| Compound | Space group | System | Theory | Remark | Isotropic hf interaction constant a of ⁶⁹Ga [MHz] | Dipolar hyperfine coupling T(⁶⁹Ga) (A∥ = A_iso + 2T) [MHz] |
|---|---|---|---|---|---|---|
| wurtzite GaN | P6_3mc, hexagonal | pair made of a B substitutional on Ga and a B substitutional on Ga, charge +1, spin 1/2, about C1 symmetry, nucleus: Ga with 4 N at 1.91 to 2.01 Å, 2.01 Å from the atom with the most spin | PBEsol on HSE06 geometries | the isotropic part lacks core polarization | -77.8 | -2.65 |